Simulation summary

[DFT (r2SCAN)] indium gallium oxide (amorphous, 1 In per 5 Ga), O atom (bonded to 3 Ga; to 2 Ga without the defect; 3.96 Å from the defect) at an O vacancy holding one H (charge +1; as H on metal; the missing O was bonded to 3 Ga; nearest metals Ga at 1.8 Å, Ga at 2.0 Å, Ga at 2.1 Å, Ga at 3.1 Å and Ga at 3.6 Å) (remark: not checked against measurements; a learned potential made the glass; without the cell's charged background, about 0.2 eV higher per unit of positive charge; with the core hole its sign may differ): O 1s binding energy shift without final-state effects, relative to the O average in the defect-free film = -0.33 eV, defect-induced initial-state shift in the O 1s binding energy of the same atom = 0.07 eV
[DFT (r2SCAN)] indium gallium oxide (amorphous, 3 In per 1 Ga), O atom (bonded to 3 In; 2.84 Å from the defect) at interstitial H (charge -1; as a hydroxyl; nearest metals Ga at 2.4 Å, In at 2.4 Å, In at 2.5 Å, In at 2.7 Å and In at 3.5 Å) (remark: not checked against measurements; a learned potential made the glass; metals trap two of the electrons, and in HSE06 such forms are almost never as stable as charge +1; includes a lasting rearrangement of the glass; without the cell's charged background, about 0.2 eV higher per unit of positive charge; with the core hole its sign may differ): O 1s binding energy shift without final-state effects, relative to the O average in the defect-free film = 0.01 eV, defect-induced initial-state shift in the O 1s binding energy of the same atom = -0.09 eV
[DFT (r2SCAN)] non-crystalline In–Ga–Zn oxide with [In]:[Ga]:[Zn] = 4:1:1, O atom (bonded to 2 In, 1 Ga and 1 Zn; 3.35 Å from the defect) at interstitial H (charge +1; as a hydroxyl; nearest metals Ga at 2.7 Å, Ga at 2.7 Å, In at 2.8 Å, In at 2.8 Å and In at 3.0 Å) (remark: not checked against measurements; a learned potential made the glass; without the cell's charged background, about 0.2 eV higher per unit of positive charge; with the core hole its sign may differ): O 1s binding energy shift without final-state effects, relative to the O average in the defect-free film = 0.52 eV, defect-induced initial-state shift in the O 1s binding energy of the same atom = 0.44 eV
[DFT (r2SCAN)] indium gallium oxide (amorphous, 1 In per 2 Ga), O atom (bonded to 1 In and 2 Ga; 3.24 Å from the defect) at an O vacancy (charge 0; the missing O was bonded to 1 In and 2 Ga; nearest metals Ga at 1.5 Å, In at 1.9 Å, Ga at 2.4 Å, In at 3.2 Å and Ga at 3.6 Å) (remark: not checked against measurements; a learned potential made the glass; with the core hole its sign may differ): O 1s binding energy shift without final-state effects, relative to the O average in the defect-free film = -0.38 eV, defect-induced initial-state shift in the O 1s binding energy of the same atom = -0.39 eV
[DFT (r2SCAN)] amorphous In-Ga oxide (In:Ga = 1:1), O atom (bonded to 1 In and 2 Ga; 2.79 Å from the defect) at an O vacancy holding one H (charge -1; as H on metal; the missing O was bonded to 3 In and 1 Ga; nearest metals Ga at 1.5 Å, In at 2.4 Å, In at 2.4 Å, In at 2.5 Å and Ga at 3.6 Å) (remark: not checked against measurements; a learned potential made the glass; it may ionize in a larger cell; metals trap two of the electrons, and in HSE06 such forms are almost never as stable as charge +1; without the cell's charged background, about 0.2 eV higher per unit of positive charge; with the core hole its sign may differ): O 1s binding energy shift without final-state effects, relative to the O average in the defect-free film = 0.38 eV, defect-induced initial-state shift in the O 1s binding energy of the same atom = -0.28 eV
[DFT (r2SCAN)] non-crystalline In–Ga–Zn oxide with [In]:[Ga]:[Zn] = 2:3:1, O atom (bonded to 3 Ga; 2.80 Å from the defect) at an O vacancy holding two H (charge 0; as two H on metals; the missing O was bonded to 1 In and 2 Ga; nearest metals Ga at 1.8 Å, In at 2.2 Å, Ga at 2.4 Å, Ga at 3.4 Å and Ga at 3.8 Å) (remark: not checked against measurements; a learned potential made the glass; with the core hole its sign may differ): O 1s binding energy shift without final-state effects, relative to the O average in the defect-free film = -0.07 eV, defect-induced initial-state shift in the O 1s binding energy of the same atom = -0.06 eV
[DFT (r2SCAN)] amorphous In-Zn oxide (In:Zn = 2:1), O atom (bonded to 3 In; 3.55 Å from the defect) at an O vacancy holding one H (charge -1; as H on metal; the missing O was bonded to 3 In; nearest metals In at 1.7 Å, In at 1.9 Å, In at 2.2 Å, In at 3.3 Å and In at 3.7 Å) (remark: not checked against measurements; a learned potential made the glass; it may ionize in a larger cell; metals trap two of the electrons, and in HSE06 such forms are almost never as stable as charge +1; without the cell's charged background, about 0.2 eV higher per unit of positive charge; with the core hole its sign may differ): O 1s binding energy shift without final-state effects, relative to the O average in the defect-free film = -0.60 eV, defect-induced initial-state shift in the O 1s binding energy of the same atom = -0.18 eV
[DFT (r2SCAN)] a-Ga2O3, O atom (bonded to 3 Ga; 3.97 Å from the defect) (the lower in shift of 2 such) at interstitial H (charge -1; as a hydroxyl; nearest metals Ga at 2.4 Å, Ga at 2.6 Å, Ga at 2.6 Å, Ga at 2.7 Å and Ga at 2.8 Å) (remark: not checked against measurements; a learned potential made the glass; metals trap two of the electrons; includes a lasting rearrangement of the glass; without the cell's charged background, about 0.2 eV higher per unit of positive charge; with the core hole its sign may differ): O 1s binding energy shift without final-state effects, relative to the O average in the defect-free film = -0.42 eV, defect-induced initial-state shift in the O 1s binding energy of the same atom = 0.18 eV
[DFT (r2SCAN)] non-crystalline In–Ga–Zn oxide with [In]:[Ga]:[Zn] = 3:2:1, O atom (bonded to 2 In and 2 Zn; 3.62 Å from the defect) at interstitial H (charge +1; as a hydroxyl; nearest metals In at 2.4 Å, In at 2.6 Å, Ga at 3.0 Å, In at 3.1 Å and In at 3.3 Å) (remark: not checked against measurements; a learned potential made the glass; without the cell's charged background, about 0.2 eV higher per unit of positive charge; with the core hole its sign may differ): O 1s binding energy shift without final-state effects, relative to the O average in the defect-free film = -0.06 eV, defect-induced initial-state shift in the O 1s binding energy of the same atom = 0.04 eV
[DFT (r2SCAN)] non-crystalline In–Ga–Zn oxide with [In]:[Ga]:[Zn] = 2:1:2, O atom (bonded to 1 In, 1 Ga and 1 Zn; to 2 In, 1 Ga and 1 Zn without the defect; 2.79 Å from the defect) at an O vacancy holding one H (charge +1; as H on metal; the missing O was bonded to 2 In and 1 Zn; nearest metals In at 2.1 Å, Zn at 2.5 Å, Zn at 2.6 Å, In at 2.7 Å and Zn at 3.2 Å) (remark: not checked against measurements; a learned potential made the glass; without the cell's charged background, about 0.2 eV higher per unit of positive charge; with the core hole its sign may differ): O 1s binding energy shift without final-state effects, relative to the O average in the defect-free film = 0.17 eV, defect-induced initial-state shift in the O 1s binding energy of the same atom = -0.16 eV
[DFT (r2SCAN)] non-crystalline In–Ga–Zn oxide with [In]:[Ga]:[Zn] = 1:4:1, O atom (neighbours Ga at 1.91 Å (which has 6 O), Zn at 1.99 Å (5 O), In at 2.10 Å (6 O)), no defects, quench #4 (remark: not checked against measurements; a learned potential made the glass): O 1s binding energy shift without final-state effects, relative to the O average in the defect-free film = -0.86 eV
[DFT (r2SCAN)] amorphous In-Zn oxide (In:Zn = 5:1), O atom (bonded to 3 In and 1 Zn; 2.76 Å from the defect) at interstitial H (charge +1; as a hydroxyl; nearest metals Zn at 2.4 Å, In at 2.6 Å, In at 2.7 Å, In at 2.8 Å and Zn at 2.8 Å) (remark: not checked against measurements; a learned potential made the glass; without the cell's charged background, about 0.2 eV higher per unit of positive charge; with the core hole its sign may differ): O 1s binding energy shift without final-state effects, relative to the O average in the defect-free film = -0.36 eV, defect-induced initial-state shift in the O 1s binding energy of the same atom = 0.11 eV
[DFT (r2SCAN)] gallium zinc oxide (amorphous, 2 Ga per 1 Zn), O atom (bonded to 2 Ga and 1 Zn; 3.20 Å from the defect) at an O vacancy (charge 0; the missing O was bonded to 3 Ga; nearest metals Ga at 1.4 Å, Ga at 2.2 Å, Ga at 2.8 Å, Zn at 3.3 Å and Ga at 3.3 Å) (remark: not checked against measurements; a learned potential made the glass; with the core hole its sign may differ): O 1s binding energy shift without final-state effects, relative to the O average in the defect-free film = -0.24 eV, defect-induced initial-state shift in the O 1s binding energy of the same atom = -0.11 eV
[DFT (r2SCAN)] amorphous In-Zn oxide (In:Zn = 1:5), O atom (bonded to 4 Zn; 2.71 Å from the defect) at interstitial H (charge +1; as a hydroxyl; nearest metals Zn at 2.2 Å, Zn at 2.4 Å, Zn at 2.6 Å, Zn at 2.7 Å and In at 2.8 Å) (remark: not checked against measurements; a learned potential made the glass; without the cell's charged background, about 0.2 eV higher per unit of positive charge; with the core hole its sign may differ): O 1s binding energy shift without final-state effects, relative to the O average in the defect-free film = 0.19 eV, defect-induced initial-state shift in the O 1s binding energy of the same atom = -0.07 eV
[DFT (r2SCAN)] non-crystalline In–Ga–Zn oxide with [In]:[Ga]:[Zn] = 2:1:3, O atom (bonded to 1 In and 3 Zn; 3.21 Å from the defect) at an O vacancy holding one H (charge -1; as H on metal; the missing O was bonded to 1 In and 3 Zn; nearest metals In at 1.6 Å, Zn at 2.0 Å, Zn at 2.0 Å, Zn at 2.2 Å and Zn at 3.1 Å) (remark: not checked against measurements; a learned potential made the glass; it may ionize in a larger cell; metals trap two of the electrons, and in HSE06 such forms are almost never as stable as charge +1; without the cell's charged background, about 0.2 eV higher per unit of positive charge; with the core hole its sign may differ): O 1s binding energy shift without final-state effects, relative to the O average in the defect-free film = -0.18 eV, defect-induced initial-state shift in the O 1s binding energy of the same atom = 0.11 eV
[DFT (r2SCAN)] gallium zinc oxide (amorphous, 1 Ga per 2 Zn), O atom (bonded to 1 Ga and 3 Zn; 3.96 Å from the defect) at interstitial H (charge +1; as a hydroxyl; nearest metals Ga at 2.4 Å, Zn at 2.4 Å, Zn at 2.5 Å, Zn at 2.9 Å and Zn at 3.0 Å) (remark: not checked against measurements; a learned potential made the glass; includes a lasting rearrangement of the glass; without the cell's charged background, about 0.2 eV higher per unit of positive charge; with the core hole its sign may differ): O 1s binding energy shift without final-state effects, relative to the O average in the defect-free film = 0.36 eV, defect-induced initial-state shift in the O 1s binding energy of the same atom = 0.01 eV